When the reaction Ti-O + H2O → Ti-OH + H-O of one molecule with one Ti-O bond in TiSi2O6 glass (at one 1.81 Å bond picked as typical, with the attacked Ti bonded to 4 O, and the leaving O to 1 Si and 1 Ti at an angle of 155° to the bond, before the molecule comes) is calculated with r2SCAN+rVV10 (remark: a learned potential made the glass), the q_Bader(attacked Ti) is 2.31 e and the Bader charge on the leaving O atom is -1.40 e.

We ran r2SCAN+rVV10 on the reaction Ti-O + H2O → Ti-OH + H-O of one molecule with one Ti-O bond in amorphous TiO2 (at one 1.92 Å bond picked as typical, with the attacked Ti bonded to 6 O, and the leaving O to 3 Ti at angles of 97° and 155° to the bond, in the product) (remark: a learned potential made the glass; other bonds change too; the attacked bond doesn't fully break) and found that its q_Bader(attacked Ti) is 2.34 e, its Bader charge on the leaving O atom is -1.25 e, its Bader charge on the O atom of the molecule is -1.23 e and its QTAIM charge of the transferred H atom is 0.63 e.